Calculated properties

SrZnGa [Imm2]; GGA-PBEsol; ρ(300 K): 45.0 μΩ cm
Ru5Rh [P-62m]; GGA-PBEsol; ρ(300 K): 10.3 μΩ cm